First-principles data

Task: estimate the r²SCAN result for Sr2AlTiS5 [Cmc21].
Answer: mean Bader charge (Sr) 1.55 e, mean Bader charge (Al) 2.35 e, mean Bader charge (Ti) 1.70 e and mean Bader charge (S) -1.43 e

Task: estimate the r²SCAN result for Sr3Ni4Ga2 [C2/m].
Answer: elastic constant (C11) 86.0 GPa, elastic constant (C12) 29.0 GPa, elastic constant (C13) 28.2 GPa, elastic constant (C22) 122 GPa, elastic constant (C23) 36.8 GPa and elastic constant (C33) 68.2 GPa

Task: estimate the r²SCAN result for Ti8Co2Bi [C2/m].
Answer: theoretical band gap with spin-orbit coupling 0.00 eV

Task: estimate the r²SCAN result for Li2Pd3Ge [P-3m1].
Answer: permittivity at 633 nm (ε1) -8.4 and permittivity at 633 nm (ε2) 12